Simulation summary

Cu2FeInSe4 (space group I-42m, no. 121) by r2SCAN shifted to the HSE06 gap → calculated onset above band gap 0.07 eV, onset of direct absorption at 10 per μm 1.55 eV, direct absorption at 589 nm 57 per μm, efficiency of an ideal solar cell 0.5 μm thick by direct absorption 30.6 %
Cs3DyEr2Te6 (space group C2/m, no. 12) by r2SCAN+rVV10 shifted to the HSE06 gap (remark: 4f levels left out) → calculated onset above band gap 0.96 eV, onset of direct absorption at 10 per μm 2.94 eV, direct absorption at 589 nm 0.00 per μm, efficiency of an ideal solar cell 0.5 μm thick by direct absorption 4.1 %
Al5P3Se3 (space group Pmm2, no. 25) by r2SCAN shifted to the HSE06 gap → calculated onset above band gap 1.76 eV, onset of direct absorption at 10 per μm 4.01 eV, direct absorption at 589 nm 0.00 per μm, efficiency of an ideal solar cell 0.5 μm thick by direct absorption 1.9 %
Rb2Te2 (space group Pbam, no. 55) by r2SCAN+rVV10 shifted to the HSE06 gap → calculated onset above band gap 0.59 eV, onset of direct absorption at 10 per μm 2.30 eV, direct absorption at 589 nm 0.19 per μm, efficiency of an ideal solar cell 0.5 μm thick by direct absorption 13.5 %
Fr2CuMnS4 (space group Fddd) by r2SCAN+rVV10 shifted to the HSE06 gap → calculated onset above band gap 0.17 eV, onset of direct absorption at 10 per μm 1.07 eV, direct absorption at 589 nm 9.8 per μm, efficiency of an ideal solar cell 0.5 μm thick by direct absorption 24.1 %
Ba2MgAs2 (space group Cmc21, no. 36) by r2SCAN+rVV10 shifted to the HSE06 gap → calculated onset above band gap 0.20 eV, onset of direct absorption at 10 per μm 2.30 eV, direct absorption at 589 nm 4.7 per μm, efficiency of an ideal solar cell 0.5 μm thick by direct absorption 24.9 %
CmMnSbO (space group P4/nmm) by r2SCAN shifted to the HSE06 gap → calculated onset above band gap 0.40 eV, onset of direct absorption at 10 per μm 2.21 eV, direct absorption at 589 nm 6.3 per μm, efficiency of an ideal solar cell 0.5 μm thick by direct absorption 20.7 %
Zr2Ni2AlSb (space group I-42d) by r2SCAN shifted to the HSE06 gap → calculated onset above band gap 0.07 eV, onset of direct absorption at 10 per μm 1.32 eV, direct absorption at 589 nm 46 per μm, efficiency of an ideal solar cell 0.5 μm thick by direct absorption 21.8 %
Ag2MgSnSe4 (space group I-4, no. 82) by r2SCAN+rVV10 shifted to the HSE06 gap → calculated onset above band gap 0.13 eV, onset of direct absorption at 10 per μm 2.34 eV, direct absorption at 589 nm 6.9 per μm, efficiency of an ideal solar cell 0.5 μm thick by direct absorption 30.2 %
Na4MgU3N8 (space group R-3m, no. 166) by r2SCAN shifted to the HSE06 gap+SOC → calculated onset above band gap 0.44 eV, onset of direct absorption at 10 per μm 2.93 eV, direct absorption at 589 nm 0.00 per μm, efficiency of an ideal solar cell 0.5 μm thick by direct absorption 8.6 %
Na3Ba2NpSe6 (space group C2/m, no. 12) by r2SCAN+rVV10 shifted to the HSE06 gap → calculated onset above band gap 0.20 eV, onset of direct absorption at 10 per μm 1.69 eV, direct absorption at 589 nm 9.4 per μm, efficiency of an ideal solar cell 0.5 μm thick by direct absorption 26.1 %
BaCu2CrS4 (space group I222, no. 23) by r2SCAN shifted to the HSE06 gap → calculated onset above band gap 0.11 eV, onset of direct absorption at 10 per μm 1.78 eV, direct absorption at 589 nm 21 per μm, efficiency of an ideal solar cell 0.5 μm thick by direct absorption 29.3 %